Computed values

CF2 adsorbed on amorphous HfO2 with 6.7 F per nm², coverage 0.84 per nm², reacted: split into CF (on Hf and O) and F (on Hf), 1 C-F bond opened by ωB97M-V//r²SCAN+rVV10 (remark: not checked against measurements; one small patch, and a learned potential made the glass; the surface is metastable, as it has a lower form; other products may be lower) -> reactive adsorption energy from the gas (negative if exothermic) -1.65 eV